{"compound": "gaseous Mo(NtBu)2(NEtMe)2", "method": "PBE0-D3(BJ)", "shortest Mo-N distance (centre to ligand) [Å]": 1.739, "longest Mo-N distance (centre to ligand) [Å]": 1.959, "intrinsic atomic orbital charge on the central Mo [e]": 1.40, "Bader charge on the central Mo [e]": 2.31}
{"compound": "gas-phase proton-transfer reaction GeH4 + HCl → GeH3Cl + H2", "method": "ωB97X-D3(BJ)", "activation entropy at 298 K and 1 bar (from separated reactants, singlet path) [J/(mol K)]": -111.1, "zero-point contribution to the activation enthalpy (from separated reactants, singlet path) [kJ/mol]": 3.5}
{"compound": "ionizing electron–InCl3(CO) collision in the gas phase that yields the InCl3 cation, a neutral CO fragment and 2 free electrons", "method": "ωB97M-V//ωB97X-D3(BJ)", "remark": "not checked against measurements", "thermochemical threshold energy at 0 K [eV]": 11.35}
{"compound": "amorphous In-Ga-Zn oxide (In:Ga:Zn = 1:1:2)", "system": "Ga atom (bonded to 4 O; 2.59 Å from the defect) at interstitial H (charge -1; as H on metal; nearest metals Ga at 1.6 Å, Zn at 2.1 Å, Ga at 2.6 Å, Zn at 2.7 Å and Ga at 3.1 Å)", "method": "r2SCAN", "remark": "not checked against measurements; a learned potential made the glass; usually not the lowest form at this charge; without the cell's charged background, about 0.2 eV higher per unit of positive charge; with the core hole its sign may differ", "initial-state Ga 1s binding-energy shift (relative to its element's mean in the defect-free film) [eV]": -0.15, "initial-state Ga 1s binding-energy shift (relative to the same atom without the defect) [eV]": 0.19}
{"compound": "w-Ga0.75Sc0.25N:B with B at 12.5% of cation sites", "system": "stress-free, one quasi-random Ga30Sc12B6N48 cell, single domain", "method": "r2SCAN+rVV10", "remark": "not checked against measurements", "elastic constant C11 [GPa]": 279, "elastic constant C12 [GPa]": 138, "elastic constant C13 [GPa]": 121, "elastic constant C33 [GPa]": 250, "elastic constant C44 [GPa]": 86}
{"compound": "clean tungsten (110) surface", "system": "reaction Mo(PhEt)2 → C16H19Mo* + H* (by C-H scission; Mo(PhEt)2 = bis(ethylbenzene)molybdenum) at a full inhibitor layer of pyridine (bound by pyridine → C5H4N* + ½ H2; 4.7 per nm²), 1.48 nm² cell, gas at 10 Pa", "method": "transition-state theory on rev-vdW-DF2//r2SCAN+rVV10", "remark": "not checked against measurements; a structure isn't fully relaxed; assumes that the H is carried off; the inhibitors move aside, over an unknown barrier; with estimated vibrations", "log10 of the net rate per site in s⁻¹, ignoring competing reactions (150 °C)": -17.1, "log10 of the net rate per site in s⁻¹, ignoring competing reactions (250 °C)": -14.4, "log10 of the net rate per site in s⁻¹, ignoring competing reactions (350 °C)": -12.5}
{"compound": "gas-phase reaction AsMe2Ph → AsMe2 + Ph", "method": "CCSD(T)//PBE0-D3(BJ)", "remark": "not checked against measurements", "bond dissociation enthalpy at 298 K [kJ/mol]": 318.1}
{"compound": "2L ZrSe2 with antiparallel AbC-AcB stacking order", "system": "sites lettered from the bottom, anions in capitals", "method": "HSE06 on r2SCAN+rVV10 geometries", "remark": "not checked against measurements", "valence band maximum relative to the vacuum above (at Γ) [eV]": -6.124, "share of the valence band maximum on layer 1 from the bottom [%]": 74, "share of the valence band maximum on layer 2 from the bottom [%]": 26, "conduction band minimum relative to the vacuum above (at M) [eV]": -4.998, "share of the conduction band minimum on layer 1 from the bottom [%]": 2, "share of the conduction band minimum on layer 2 from the bottom [%]": 98}
{"compound": "the gas-phase dissociation WOBr⁻ → WO⁻ + Br", "method": "ωB97M-V//ωB97X-D3(BJ)", "remark": "not checked against measurements; a ground state's spin is unsure", "dissociation energy at 0 K [eV]": 4.71}
{"compound": "β-Si3N4(0001) with 6.0 NH2/nm² and 6.0 NH/nm²", "system": "band of the scissor of NH2 bonded to Si (2 modes per cell) at the reacting site before the step N-H* + SiMe2(NMe2)2 → N-SiMe2(NMe2)* + HNMe2, 1.5 nm² cell", "method": "PBEsol", "remark": "not checked against measurements; rough, from few k-points", "infrared intensity (per cell, summed over both in-plane directions) [km/mol]": 14}
{"compound": "one In adatom on H-terminated Ru(0001) with H in every fcc hollow", "system": "unreacted with the surface", "method": "r2SCAN+rVV10", "remark": "this method missed its lab check", "binding energy against the free atom (positive if bound) [eV]": 2.56}
{"compound": "La-doped t-Hf0.5Zr0.5O2 (P42/nmc) with 6.25% cation substitution, 1.56% charge-compensating and 3.12% uncompensated O vacancies per O site", "system": "stress-free, one quasi-random Hf15Zr15La2O61 cell", "method": "r2SCAN+rVV10", "remark": "the tetragonal cell is distorted, and is tetragonal only on average", "mean Bader charge of La [e]": 2.14, "mean Bader charge of Hf [e]": 2.68, "mean Bader charge of Zr [e]": 2.59, "mean Bader charge of O [e]": -1.36}
{"compound": "SiF3CH3/CoSi2(111) (Si-terminated)", "method": "rev-vdW-DF2", "zero-point energy change on adsorption [eV]": 0.01, "net Bader charge on the adsorbate [e]": -0.06, "work function change on adsorption (one adsorbate per 1.12 nm²) [eV]": 0.06, "highest harmonic wavenumber of the adsorbate [cm-1]": 3036}
{"compound": "the aqueous cleavage of the Ga-As bond of GaCl2(H2O)-AsH2 (a cluster model of GaAs) by HF", "system": "3 further explicit waters, etchant at 1 mol/L, a path on which the metal first binds the new group", "method": "r2SCAN-D4/SMD//B3LYP-D4", "remark": "this method missed its lab check; includes the metal's uptake of water; the metal may hold too few waters", "Gibbs energy of the reactant complex relative to the separated reactants (25 °C) [kJ/mol]": 1.2, "Gibbs energy of the first transition state relative to the separated reactants (Ga-F forms and H transfer, 25 °C) [kJ/mol]": 22.8, "Gibbs energy of the first intermediate relative to the separated reactants (with the bond whole and a new group other than water on the metal, 25 °C) [kJ/mol]": -5.6, "Gibbs energy of the second transition state relative to the separated reactants (H transfer, 25 °C) [kJ/mol]": 33.4, "Gibbs energy of the second intermediate relative to the separated reactants (with the bond whole and a new group other than water on the metal, 25 °C) [kJ/mol]": 5.8, "Gibbs energy of the product complex relative to the separated reactants (25 °C) [kJ/mol]": -12.8}
{"compound": "amorphous indium-gallium oxide (1:1 In:Ga)", "system": "Ga atom (neighbours O at 1.85, 1.90, 1.95 and 2.02 Å; H at 1.68 Å; nearest metal In at 3.11 Å; 1.68 Å from the defect) at an O vacancy holding one H (charge +1; as H on metal; the missing O was bonded to 1 In and 3 Ga; nearest metals Ga at 1.8 Å, In at 2.0 Å, Ga at 2.5 Å, Ga at 2.7 Å and Ga at 3.0 Å)", "method": "LAK ΔSCF on r2SCAN geometries", "remark": "not checked against measurements; a learned potential made the glass; without the cell's charged background, about 0.2 eV higher per unit of positive charge", "core-level Ga 2p binding-energy shift (relative to its element's mean in the defect-free film) [eV]": 0.18}
{"compound": "Al(CH3CH(CH2)CH3)3 adsorbed on Al/Ni-terminated NiAl(110)", "method": "rev-vdW-DF2", "remark": "some starts fell apart, so it may be short-lived", "zero-point energy change on adsorption [eV]": -0.02, "net Bader charge on the adsorbate [e]": -0.26, "work function change on adsorption (one adsorbate per 1.64 nm²) [eV]": -0.33, "highest harmonic wavenumber of the adsorbate [cm-1]": 3004}